Compound & Space group & System & Functional & Result \\
\hline
Pb5SnS6 & #164 & - & r²SCAN & frequency of the lowest Γ-point optical mode (negative values denote imaginary frequencies) -38.24 cm⁻¹ \\
MgCd3S4 & #215 & (001) biaxial strain, ε = -0.8% & r²SCAN & frequency of the lowest Γ-point optical mode (negative values denote imaginary frequencies) 53.95 cm⁻¹ \\
NiCuTe & F-43m & at 10 GPa & GGA-PBEsol & frequency of the lowest Γ-point optical mode (negative values denote imaginary frequencies) 153.3 cm⁻¹ \\
YCuNiB2C & #119 & - & GGA-PBEsol & frequency of the lowest Γ-point optical mode (negative values denote imaginary frequencies) 145.2 cm⁻¹; phonon-induced electrical resistivity parallel to the basal plane at 300 K 26.45 μΩ-cm; phonon-limited electrical resistivity ρ_c at 300 K 37.69 μΩ-cm; dimensionless electron–phonon coupling λ_el-ph 0.737; 300 K electron mean free path 4.189 nm \\
Si2SnGe & #9 & -1% [001] uniaxial strain & r²SCAN & frequency of the lowest Γ-point optical mode (negative values denote imaginary frequencies) 78.80 cm⁻¹ \\
Hf3Ti2In & Cmmm & - & HSE & frequency of the lowest Γ-point optical mode (negative values denote imaginary frequencies) 93.29 cm⁻¹ \\
Sr2SiS4 & #11 & - & HSE & frequency of the lowest Γ-point optical mode (negative values denote imaginary frequencies) -41.93 cm⁻¹ \\
MgZnO2 & #166 & - & r²SCAN & frequency of the lowest Γ-point optical mode (negative values denote imaginary frequencies) 167.1 cm⁻¹; mean electronic dielectric constant ε_∞ 3.708; isotropically averaged refractive index n(λ → ∞) 1.926; double refraction (n_e − n_o) -0.016 \\